First-principles data

formula, symmetry, system, functional, remark, result
VRh3, "Pm-3m, no. 221", geometry optimized at the r²SCAN level, r2SCAN with spin–orbit coupling + Boltzmann transport with a constant mean free path, not checked against measurements, three-axis average of the transverse orbital MR at a field-mean free path product of 100 T nm 0.44 %; three-axis average of the transverse orbital MR at a field-mean free path product of 1000 T nm 23 %; orbital Δρ_∥/ρ_0 averaged over three axes at Bℓ = 100 T·nm 0.059 %; orbital Δρ_∥/ρ_0 averaged over three axes at Bℓ = 1000 T·nm 1.6 %
metallic rhodium, "Fm-3m, no. 225", "cleavage through a sheet of Mg on Rh sites in the (111) plane, 4.0 Mg atoms/nm² (1 per 4 primitive surface cells), charge-neutral supercell, cleaved between atomic layers 2.19 Å apart", PBEsol on rescaled r2SCAN geometries, the same calculation in r2SCAN missed its lab check; may be of another magnetic state, "change in relaxed cleavage energy per magnesium atom (energy of segregation from the crystal to the cleaved surface, negative means embrittlement) -0.54 eV; relaxed (W_sep − W_sep,pure)/W_sep,pure -7.2 %"
H + La system (two neutral atoms in free space), -, "spin-polarized (unrestricted), lowest state found", scalar-relativistic r2SCAN, -, number of unpaired electrons (n_α − n_β) at r = 1.2 Å 0.00; number of unpaired electrons (n_α − n_β) at r = 1.3 Å 0.00; number of unpaired electrons (n_α − n_β) at r = 1.4 Å 2; number of unpaired electrons (n_α − n_β) at r = 1.5 Å 2; number of unpaired electrons (n_α − n_β) at r = 1.6 Å 2
"H/Si(111) surface, H-covered everywhere but the reaction site", -, "reaction CH3* + H* → CH4(g) (recombinative desorption) at two neighbouring top atoms (Ge-CH3 and Ge-H), periodic surface cell, 1.15 nm²", rev-vdW-DF2//r2SCAN+rVV10, "not checked against measurements; a state with two lone dangling bonds may have a lower, spin-polarized form", "reaction energy ΔE_r to the isolated products 1.37 eV; ΔE_rxn (adsorbed products, before desorption) 1.02 eV; E_des of the gaseous product 0.35 eV"
amorphous InGaZnO4 of low density (5.24 g/cm³), -, "O atom (bonded to 1 In, 1 Ga and 2 Zn at 1.90 to 2.33 Å), defect-free, quenched sample 2", HSE06 on r2SCAN geometries, such values missed their lab check; a learned potential made the glass, ¹⁷O C_Q 1.72 MHz
diamond cubic silicon, -, "Sn_Si-C_i associate, charge -1, spin 1/2, about Cs symmetry, nucleus: Si with 1 C at 1.76 Å and 2 Si at 2.29 Å, with the most spin", r2SCAN on HSE06 geometries, probably depends on the cell's size, local spin population from Voronoi analysis 0.317 electrons
bond-breaking step that turns adsorbed CH3C(CH3)NCCH into adsorbed CH3C(CH2)NCCH plus hydrogen adatom on Co/Si-terminated CoSi(100), -, -, rev-vdW-DF2, not checked against measurements, "reaction energy relative to isolated adsorbed species, without coadsorbate interactions -0.05 eV"
w-aluminum nitride, -, "Mn_Al defect, lowest-energy configuration for each charge state", DD-r2SCAN, not checked against measurements, "lowest principal elastic dipole moment at charge 0 (positive sign: defect expands the lattice) -0.2 eV; second-largest principal component of the elastic dipole tensor for charge state 0 (positive if the defect expands the lattice) 6.7 eV; highest principal component of the elastic dipole tensor, P_max (charge state 0, positive for expansion of the host) 6.7 eV"